Simulation summary

Task: estimate the PBEsol on HSE06 geometries result for C on O's site in MgO in Fm-3m (charge +1, spin 3/2, about Oh symmetry, nucleus: C with 6 Mg at 2.25 Å, part of the defect and with the most spin).
Answer: isotropic ¹³C hyperfine coupling a 17.2 MHz, axial ¹³C hyperfine coupling b (A∥ = a + 2b) 0.00 MHz and net spin on the atom (in its Voronoi cell) 2.050 electrons

Q: What does HSE06 give for oxygen substituting for carbon paired with a silicon-site vacancy in 4H-carborundum (4H polytype, charge +1, spin 3/2, on the hexagonal site of C and the quasi-cubic site of Si, about Cs symmetry, nucleus: C with 3 Si at 1.84 to 1.85 Å, with the most spin, mean of 3 alike) (remark: a state with opposed spins is lower; not HSE06's ground state)?
A: The isotropic ¹³C hyperfine coupling a is 34.1 MHz, the axial ¹³C hyperfine coupling b (A∥ = a + 2b) is 21.3 MHz, the net spin on the atom (in its Voronoi cell) is 0.764 electrons, the net s spin on the atom (in its PAW sphere) is 0.027 electrons and the net p spin on the atom (in its PAW sphere) is 0.361 electrons.

Q: What does HSE06 give for interstitial carbon paired with interstitial carbon in diamond (carbon) (charge -1, spin 1/2, about C1 symmetry, nucleus: C with 3 C at 1.28 to 1.38 Å, part of the defect, 2.4 Å from the atom with the most spin)?
A: The isotropic ¹³C hyperfine coupling a is 4.19 MHz, the axial ¹³C hyperfine coupling b (A∥ = a + 2b) is 5.18 MHz, the net spin on the atom (in its Voronoi cell) is 0.037 electrons, the net s spin on the atom (in its PAW sphere) is 0.001 electrons and the net p spin on the atom (in its PAW sphere) is 0.028 electrons.

Q: What does r²SCAN on HSE06 geometries give for carbon substituting for silicon in beta-trisilicon tetranitride (charge +1, spin 1/2, about Cs symmetry, nucleus: C with 3 N at 1.37 to 1.40 Å, part of the defect, 2.51 Å from the atom with the most spin) (remark: in a test radical the isotropic part was over 25% off the all-electron value)?
A: The isotropic ¹³C hyperfine coupling a is 0.31 MHz and the axial ¹³C hyperfine coupling b (A∥ = a + 2b) is 0.78 MHz.